First-principles data

When In on B's site in BN [F-43m] is calculated with DD-RSH-CAM (remark: this charge state isn't settled), the shortest In–N separation, defect charge +2 is 1.91 Å, the In displacement from the ideal lattice site, charge state +2 is 0.00 Å, the shortest In–N separation, defect charge 0 is 1.90 Å and the In displacement from the ideal lattice site, charge state 0 is 0.01 Å.
We ran PBEsol on Sc on Ni's site in NiSi2 [Fm-3m] (remark: not checked against measurements) and found that its one third of the trace of the isotropic elastic dipole tensor, Tr(P)/3 (positive if the defect expands the lattice) is 19.8 eV.
We ran r2SCAN on a free-standing 1.82 nm thick (111) film of IrAl [Pm-3m] (21 atomic layers, both faces Al-terminated, 300 K, current along [10-1]) (remark: not checked against measurements) and found that its width-normalized ballistic conductance at ΔE_F = -0.2 eV is 11.4 G₀/nm, its width-normalized ballistic conductance at ΔE_F = -0.1 eV is 9.54 G₀/nm, its width-normalized ballistic conductance at ΔE_F = +0.1 eV is 7.94 G₀/nm and its width-normalized ballistic conductance at ΔE_F = +0.2 eV is 6.78 G₀/nm.
When the Si atom at the [1-210]-axis symmetric tilt grain boundary on the (10-11) plane of hcp Ru (substitutional at a Ru site 2.3 Å from the GB plane, one solute per 0.66 nm²) is calculated with r2SCAN (remark: this method missed its lab check), the energy of the segregated solute minus that of the solute on a substitutional site in bulk Ru is -0.13 eV.
We ran PBEsol on rescaled r²SCAN geometries on an added fluorine atom in amorphous Ti42Si8N50 (averaged over supercells, no ZPE correction) (remark: not checked against measurements; for H in metallic glasses such barriers are mostly above the measured ones; a learned potential made the glass) and found that its per-atom activation energy of the permeation coefficient with F2 gas as the reference state is -1.83 eV.
When the reaction [C2H3O2]* + Ru(EtCp)(dmpd) → dmpd* + [C2H3O2]Ru(EtCp)* (Ru(EtCp)(dmpd) = (2,4-dimethylpentadienyl)(ethylcyclopentadienyl)ruthenium) at a full inhibitor layer of acetic acid (bound by AcOH + OH* → C2H3O2* + H2O; 3.4 per nm²) on non-crystalline SiO2 with 4.1 surface OH groups per square nanometer (surface cell area 1.45 nm²) is calculated with rev-vdW-DF2//r²SCAN+rVV10 (remark: not checked against measurements; a higher saddle may lie on the way; from a constrained structure, not a true saddle; one patch of a glass that a learned potential made; the slab has a lower form), the saddle-point energy relative to the isolated reactants is 2.43 eV.
When the reaction CH3* → CH2* + H* on Si-terminated TaSi2(10-12) is calculated with optB88-vdW//rev-vdW-DF2 (remark: the same calculation in rev-vdW-DF2 missed its lab check), the activation energy from the adsorbed reactant is 0.77 eV.
We ran TASK on r²SCAN geometries on the F-43m SiGe host with indium incorporated at 0.926% of the silicon lattice positions (2.2×10²⁰ cm⁻³) (ordered alloy supercell, periodic charge-neutral doping, pristine r2SCAN lattice constants, SOC not included) (remark: not checked against measurements) and found that its ratio of free-hole concentration to dopant concentration is 1.